DFT results

compound	symmetry	case	theory	remark	energy of formation [eV]
Mg3ZnO4	R-3m	neutral Mg vacancy (site 1 of 2), 32-atom cell, from the pure elements	MACE-MPA-0 (machine-learned potential)	-	6.4
W<sub>3</sub>GeSi<sub>5</sub>	Fmm2	neutral W-site vacancy (VW) (next to 1 Ge and 9 Si), relative to the pure elements, supercell of 27 atoms	DFT-PBEsol	-	3.2
GeSi<sub>2</sub>C<sub>2</sub>Sn	P3m1	neutral Sn-site vacancy (VSn), relative to the pure elements, supercell of 24 atoms	DFT (LDA)	doubtful: it includes the strain energy of another functional's geometry	4.1
W<sub>2</sub>Se<sub>3</sub>Te	P-3m1	neutral Te-site vacancy (VTe), relative to the pure elements, supercell of 36 atoms	PET-MAD-S 1.6 (machine-learned potential)	doubtful: it includes the strain energy of another functional's geometry	2.0
zinc telluride	P6<sub>3</sub>mc	neutral Te-site vacancy (VTe) (site 2 of 2), 32-atom cell, Te-rich growth conditions	DFT-PBE	doubtful: it includes the strain energy of another functional's geometry	2.6
Sb<sub>2</sub>SSeI<sub>2</sub>	P2<sub>1</sub>/m	neutral Se-on-S antisite (SeS), relative to the pure elements, supercell of 24 atoms	PET-MAD-S 1.6+D3(BJ) (machine-learned potential)	-	0.2
Al2AsP	P-4m2	neutral O interstitial, 32-atom cell, from the pure elements	DFT-PBEsol	-	-2.0
GaAlP2	R3m	neutral P vacancy (next to 1 Al and 3 Ga), under +4.5% of biaxial strain in the (0001) plane ({111} on the underlying cubic axes), 28-atom cell, from the pure elements	DFT-PBEsol	-	3.6